Simulation summary

1. 4H-SiC [No. 186], pair made of silicon-site gallium and carbon-site chlorine (GaSi–ClC), 4H polytype, charge -1, spin 1/2, on the hexagonal site of C and the hexagonal site of Si, about C1 symmetry, nucleus: C with 4 Si at 1.83 to 1.89 Å, 1.83 Å from the atom with the most spin: DD-PBE0 on HSE06 geometries isotropic HFCC for ¹³C 21.4 MHz, ¹³C anisotropic hyperfine parameter b (A∥ = a + 2b) 2.79 MHz, spin density integrated over the atom's Voronoi cell 0.033 electrons
2. C [No. 227], pair made of tin on a lattice site and oxygen on a lattice site (SnC–OC), charge -1, spin 1/2, about C1 symmetry, nucleus: C with 4 C at 1.52 to 1.55 Å, 2.3 Å from the atom with the most spin: DD-PBE0 on HSE06 geometries isotropic HFCC for ¹³C 22.3 MHz, ¹³C anisotropic hyperfine parameter b (A∥ = a + 2b) 2.38 MHz, spin density integrated over the atom's Voronoi cell 0.020 electrons